Formula & Functional & Mo-Cl bond length in the transition state (breaking bond) [angstrom] & Transition-state Cl–B distance for the bond being formed [angstrom] & Magnitude of the imaginary frequency at the transition state in the rigid-slab approximation [cm^-1] & net Bader charge of the adsorbate at the transition state [e] & Zero-point energy correction to the forward activation energy [eV] \\
\hline
reaction MoO$_2$Cl$_2$* + B* → MoO$_2$Cl* + BCl* on the Mo(110) surface & rev-vdW-DF2 & 3.42 & 2.49 & 68 & -2.98 & -0.02 \\